Computed values

DFT-HSE06 run on B₄NP₃ in Pmm2, neutral Li in an interstitial position, supercell size: 32 atoms (remark: doubtful) finished: total magnetic moment per cell = 0.000 μ_B, maximum site-projected spin moment = 0.000 μ_B
DFT-PBEsol run on LiPtF₆ in R-3 finished: electronic density of states near the Fermi level (within about 0.4 eV) = 0.599 states/eV per atom
r²SCAN+D3(BJ) run on Li5CuNb2S8 in P1, close pair finished: pair interaction energy E_int (negative values indicate attraction) = -0.002 eV
PBE+D3(BJ) run on Ga₂TeSe in P6₃mc, atomically thin sheet, 3-layer-thick film (remark: doubtful) finished: CBM depth below vacuum = 4.81 eV